r²SCAN run on oxygen vacancy near the a-SiO2/β-Ga2O3(-201) interface, 2.9 Å into β-Ga2O3 from interface 1, site bonded to 4 Ga (remark: one site in one model; a metastable level in HSE06; the same calculation in HSE06 missed its lab check) finished: thermodynamic transition level ε(+1/0) relative to the β-Ga2O3 VBM = 1.68 eV
HISS run on O vacancy with 2 N in place of 2 O beside it near the interface of amorphous Al2O3 on β-Ga2O3(-201), 1.1 angstroms inside the Al2O3 (amorphous) from interface 1 (remark: one site in one model; a metastable level in HSE06; involves a charge at which two N have bonded as N2 or its anion; the defect moves or rebonds away from this site; includes a wider rearrangement of the stack; the same calculation in HSE06 missed its lab check) finished: thermodynamic transition level ε(+4/+3) relative to the β-Ga2O3 VBM = 1.43 eV, thermodynamic transition level ε(+2/+1) relative to the β-Ga2O3 VBM = 3.97 eV